Within ωB97M-V//ωB97X-D3(BJ), the gas-phase ion-pair formation e⁻ + AlCl2(dmae) → AlCl(dmae)⁺ + Cl⁻ + e⁻ (dmae: 2-dimethylaminoethoxo) (remark: not checked against measurements) is found to have a thermochemical threshold at 0 K of 7.40 eV.
An O atom (bonded to 4 Ga at 1.90 to 2.30 Å) in non-crystalline Ga$_{2}$O$_{3}$ (pristine, quenched model 3) was studied in LAK on r2SCAN geometries (remark: such values missed their lab check; a learned potential made the glass), where its electric quadrupole coupling constant C_Q of the O-17 nucleus equals 3.70 MHz.